Calculated properties

a single Si adatom on Ag(110) was studied in PBEsol (remark: the same calculation in r2SCAN+rVV10 missed its lab check on barriers), where its hopping diffusion barrier in the easiest direction equals 0.315 eV, its hopping diffusion barrier in the second easiest direction equals 1.351 eV and its barrier for exchange with a surface atom equals 0.301 eV.
Within r2SCAN+rVV10, the etch step (*O)2SiF2 + HF(g) + NH3(g) → (*O)SiF3 + *OH + NH3(g) (HF breaking the Si-O back bond, with NH3 as the proton's relay; once the site has reacted with 1 HF) on amorphous SiO2 with 4.1 OH per nm² (at a site where one Si atom starts bonded to F at 1.57, F at 1.57, O at 1.61, O at 1.61 Å, 1.45 nm² cell) (remark: this method missed its lab check on barriers; a better way to the gas may need less; one patch of a glass that a learned potential made; one site of one small amorphous model; the surface is metastable, as it has a lower form) is found to have an overall barrier (largest rise from any state to a later one, desorption included) of 1.27 eV.
formation of cyclo[CH2CH2CH2CH2CH2CH2CH2CH]* and H* from cyclo[CH2CH2CH2CH2CH2CH2CH2CH2]* on the Ir(100) facet was studied in optB88-vdW//rev-vdW-DF2 (remark: not checked against measurements), where its reaction energy (each species adsorbed separately) equals -0.22 eV.
the reaction (CH3)2NNH2* → CH3N(CH2)NH2* + H* on Rh(111) precovered with 3.0 CH2CHCH2 per nm² (1.01 nm² cell) was studied in optB88-vdW//rev-vdW-DF2 (remark: the same calculation in rev-vdW-DF2 missed its lab check on clean surfaces' barriers; the barrier may be too high, as the path starts above the reactants' lowest state; the layer rearranges into a higher form than its reference, and a lower one may exist; any barrier to entering the layer is left out), where its energy of the transition state relative to the gas-phase reactant equals 0.11 eV.
Within LC-ωPBE-D3(BJ)/SMD//B3LYP-D4, the aqueous cleavage of the Ge-Si bond of Ge(SiH3)3-SiH3 (a cluster model of SiGe) by water (helped by NH3) (3 further explicit waters, etchant at 1 mol/L, direct path with no adduct) (remark: this method missed its lab check; ωB97M-V's barriers for Ge and SiGe are far above those from measured etch rates) is found to have a Gibbs energy barrier at 25 °C (largest rise from the reactants or any minimum reached first) of 198.5 kJ/mol and a log10 of the Eyring rate per bond in s⁻¹ (25 °C, 1 mol/L of etchant) of -22.0.
Within r2SCAN ΔSCF on r2SCAN+rVV10 geometries, a surface N atom (bonded to H and 3 Ta, and to Hf of the adsorbate; 0.1 Å above the adsorbate-free surface's top heavy atom; one of 2 alike) beside the adsorbed product of the step N-H* + Hf(NMe2)4 → N-Hf(NMe2)3* + HNMe2 on θ-TaN(0001), with a full layer of NH in the places of the next N (adsorbed at a surface density of 1.12 × 10¹⁴ per cm²) (remark: its lab check passed, but had no case like this; an idealized termination; the program warned about the relaxation's electronic state; the slab is probably too thin, so it may be 0.4 eV off; the product may have lower forms) is found to have a core-level N 1s binding energy (from the Fermi level, calibrated to one measured line) of 396.77 eV, a core-level N 1s binding-energy shift (relative to the substrate's own line) of -1.13 eV, an initial-state part of the N 1s shift (relative to the substrate's own line) of -1.38 eV and a final-state (screening) part of the N 1s shift (relative to the substrate's own line) of 0.25 eV.
a 4-atom Nb cluster on bare β-Mo2N(001) (most favorable adsorption geometry found, cluster unreacted with the surface) was studied in PBEsol (remark: the same calculation in r2SCAN+rVV10 missed its lab check; the program warned about an electronic state), where its binding energy per atom against free atoms (positive if bound) equals 6.80 eV.
IrSi (space group Pnma, No. 62) (MnP-type, b < a < c, uniaxial tension along [010], all other stress components relaxed) was studied in r2SCAN (remark: this method missed its lab check; in r2SCAN an instability sets in before the peak), where its ideal tensile strength (first peak of the true stress) equals 24.2 GPa and its ratio of the ideal strength to the Young's modulus equals 0.250.
Within r2SCAN+rVV10//rev-vdW-DF2, the reaction WOCl4* → WCl4* + O* on Si-terminated tetragonal WSi2(112) precovered with 18.5 W per nm² (1.24 nm² cell) (remark: the same calculation in rev-vdW-DF2 missed its lab check on clean surfaces' barriers; an adsorbed state may be short-lived; it may split as it lands; the barrier may be far too high, as the path may not begin at the reactant's lowest pose; the saddle has no imaginary mode on a rigid slab; the layer is metastable; further bonds break past the saddle) is found to have an activation barrier from the adsorbed reactant of 0.76 eV.
An ordered monolayer of the carboxylic acid C11H5F17O2 (R-COOH → RCOO* + H*, R = 1H,1H,2H,2H-perfluorodecyl, H* on a surface anion) on unmodified MgO (100) surface (coverage 3.25 molecules nm⁻², 2 per surface cell) was studied in rev-vdW-DF2, where its number of gauche bonds in the tails equals 0 per cell, its mean number of bonds to the surface equals 2 per molecule and its mean bond length from the molecule's O to the surface's Mg equals 2.09 Å.
Within LAK on r2SCAN geometries, an O atom (bonded to 3 Ga; 3.09 Å from the defect) at interstitial H (charge +1; as a hydroxyl; nearest metals Ga at 2.3 Å, Ga at 2.7 Å, In at 2.7 Å, Ga at 2.8 Å and Ga at 2.9 Å) in a-In-Ga-O (cation ratio In:Ga = 1:2) (remark: such values missed their lab check; a learned potential made the glass; includes a lasting rearrangement of the glass) is found to have a quadrupole coupling C_Q of ¹⁷O of 5.50 MHz.
Within HSE06, a Si dangling bond (backed by three N) with added S near the interface of Si3N4 on the polar faces of GaN (1.0 Å into the amorphous Si3N4 from interface 2, the N face, (000-1), of GaN against Si3N4) (remark: one site in one model; a metastable level; a lower structure may be missing; the passivant also bonds to other atoms; this method missed its lab check) is found to have a transition level above valence band of GaN (0/-1) of 1.66 eV.
the transition state of the gas-phase oxidative addition IrCl3 + SiH2Cl2 → Ir(SiH2Cl)Cl4 (triplet path) was studied in ωB97X-D3(BJ), where its magnitude of the imaginary frequency equals 119 cm-1, its total Hirshfeld charge on the first reactant's atoms equals -0.11 e and its net spin population on the first reactant's atoms equals 2.01.
A vacancy of O in α-quartz GeO2 (space group P3121) (net spin 1 μB at charge +1 and 0 μB at charge 0, in a metastable form at charge +1) was studied in r2SCAN (remark: one charge is never the lowest (negative U); such energies were too low in their lab check), where its vertical emission energy if radiative (electron capture at charge +1) equals 2.16 eV and its vertical photoionization energy (hole release from charge +1) equals 2.05 eV.
Within r2SCAN ΔSCF on r2SCAN+rVV10 geometries, a C atom (bonded to 3 H and C; 5.2 Å above the adsorbate-free surface's top heavy atom; one of 3 alike) of intact adsorbed Hf(NEtMe)4 on non-crystalline Al2O3 carrying 7.2 OH per nm² of surface (adsorbed at a surface density of 0.45 × 10¹⁴ per cm²) (remark: not checked against measurements; one small patch, and a learned potential made the glass; the surface is metastable, as it has a lower form; at best metastable, as a reacted form is lower) is found to have a core-level C 1s binding-energy shift (relative to C bonded to 3 H and C in gaseous Hf(NEtMe)4) of 0.01 eV, an initial-state part of the C 1s shift (relative to C bonded to 3 H and C in gaseous Hf(NEtMe)4) of 0.57 eV and a final-state (screening) part of the C 1s shift (relative to C bonded to 3 H and C in gaseous Hf(NEtMe)4) of -0.56 eV.
Within LC-ωPBE-D3(BJ)/SMD//B3LYP-D4, the aqueous cleavage of the Si-C bond of Si(OH)3-CH3 (a cluster model of a low-k organosilicate) by acid hydrolysis with H3O⁺ (2 further explicit waters, etchant at 1 mol/L, an alternative to the lowest path found, dissociative path) (remark: this method missed its lab check; probably too high, as the hydronium must stay beside the bond) is found to have a Gibbs energy barrier at 25 °C (largest rise from the reactants or any minimum reached first) of 171.4 kJ/mol.
Within r2SCAN ΔSCF on r2SCAN+rVV10 geometries, an N atom (bonded to 2 C and Si) of intact adsorbed SiH(NMe2)3 on clean (101) face of TiO2 in the anatase structure (adsorbed at a surface density of 0.86 × 10¹⁴ per cm²) (remark: not checked against measurements; at best metastable, as a reacted form is lower) is found to have a core-level N 1s binding-energy shift (relative to N bonded to 2 C and Si in gaseous SiH(NMe2)3) of 0.61 eV, an initial-state part of the N 1s shift (relative to N bonded to 2 C and Si in gaseous SiH(NMe2)3) of 1.62 eV and a final-state (screening) part of the N 1s shift (relative to N bonded to 2 C and Si in gaseous SiH(NMe2)3) of -1.01 eV.
Within DD-PBE0 on HSE06 geometries, a Fe-on-La substitution in hexagonal La2O3 (space group P-3m1, No. 164) (charge +3, spin 2, about C1 symmetry, nucleus: O with 1 Fe at 1.73 Å and 3 La at 2.65 to 2.79 Å, 1.73 Å from the atom with the most spin) (remark: this charge is never the stable one; a lower, rearranged state exists; the sign means little, as η is near 1) is found to have a quadrupole coupling eQVzz/h of ¹⁷O of -2.11 MHz.
an isolated slab with 8 metal-atom layers built from bulk Fm-3m ZrO2 in the (110) orientation (H2O coverage of 3 per 36 Å² on each side) was studied in r2SCAN on r2SCAN+rVV10 geometries (remark: not checked against measurements; the film left that phase as it relaxed, and what it became depends on the search; some molecules are loosely bound and turn easily; sensitive to the arrangement of H), where its magnitude of the difference between its faces' vacuum levels equals 1.26 eV.
A Zn atom (neighbours O at 1.90, 1.92 and 1.93 Å; nearest metal Ga at 3.20 Å; 2.56 Å from the defect) at an O vacancy holding one H (charge 0; as H on metal; the missing O was bonded to 2 Ga and 2 Zn; nearest metals Zn at 1.8 Å, Ga at 2.1 Å, Zn at 2.6 Å, Ga at 2.8 Å and Zn at 3.1 Å) in a-Ga-Zn-O (cation ratio Ga:Zn = 1:1) was studied in LAK on r2SCAN geometries (remark: not checked against measurements; a learned potential made the glass; it may ionize in a larger cell; the isotropic part lacks core polarization; this form is never the stable one in HSE06), where its isotropic ⁶⁷Zn hyperfine coupling equals 81.9 MHz, its principal ⁶⁷Zn hyperfine value (smallest in size) equals 80.9 MHz, its principal ⁶⁷Zn hyperfine value (middle in size) equals 81.0 MHz and its principal ⁶⁷Zn hyperfine value (largest in size) equals 83.7 MHz.
Within harmonic transition-state theory on RPBE//rev-vdW-DF2, SiH3Cl* → SiH2Cl* + H* on Si-terminated PtSi(011) (b < a < c) with 5.1 F nm⁻² preadsorbed (1.58 nm² surface supercell) (remark: any barrier to entering the layer is left out) is found to have a log10 of the reaction probability per collision from the gas (300 °C, if the layer doesn't block it) of -13.6.
Ag interstitial at the Te-core 30° Shockley partial dislocation in CdTe (space group F-43m, No. 216) (b = 1/6⟨112⟩, ξ ∥ ⟨110⟩, slip plane (111), lowest-energy core configuration found, one defect every 18.5 Å along the line) was studied in r2SCAN, where its distance from Ag to its nearest atom (at the core, charge +1) equals 2.64 Å, its Löwdin charge of Ag (at the core, charge +1) equals 0.35 e, its distance of its best site from the core's centre (charge +1) equals 1.8 Å and its excess Voronoi volume of its best site in the clean core (charge +1) equals -0.2 %.
a free-standing (001) slab of polar orthorhombic (Pca21) Hf0.5Zr0.5O2 with 6 cation layers (polar axis c, Hf and Zr in alternate planes, 1×2 cell, with 2 × (OH⁻ added on the positive face and H⁺ added on the negative face), doped with 1 Y for Hf and 1 interstitial H per 53 Å² cell, dopants in the middle layers) was studied in PBEsol on r2SCAN+rVV10 geometries (remark: not checked against measurements; sensitive to the arrangement of H; its sign can depend on which middle layer the dopants took), where its change on doping in the vacuum-level step (polarization's positive face minus polarization's negative face) equals 0.19 eV.
Within r2SCAN on HSE06 geometries, Al on Ga's site next to Ca on Ga's site in β-Ga2O3 (space group C2/m) (charge +1, spin 1, on the Ga site with 6 O at a mean 2.00 Å and the Ga site with 6 O at a mean 2.00 Å, about C1 symmetry, nucleus: Ca with 6 O at 2.12 to 2.31 Å, part of the defect, 2.31 Å from the atom with the most spin) (remark: the sign means little, as η is near 1) is found to have a quadrupole coupling eQVzz/h of ⁴³Ca of 4.05 MHz.